| Compound | Case | Functional | Remark | Charge state stable throughout the band gap of amorphous Al2O3 [e] |
|---|---|---|---|---|
| O vacancy decorated with 2 F atoms near the amorphous Al2O3/amorphous SiO2 interface | z = 0.6 Å into amorphous Al2O3, with z = 0 at interface 1 | HSE06 | one site in one model; shallow levels aren't counted | 0.00 |